Calculated properties

When Cl2 Cs2 F4 Si1 in I4/mmm, tetragonal is calculated with r2SCAN, the cell parameter a is 6.944 angstrom, the lattice constant c is 8.386 angstrom, the density is 3.620 g/cm^3, the ⟨d<sub>NN</sub>⟩ is 2.177 angstrom, the shortest Si–neighbor distance in the first coordination shell is 1.685 angstrom and the maximum first-shell Si–neighbour separation r<sub>max</sub> is 1.685 angstrom.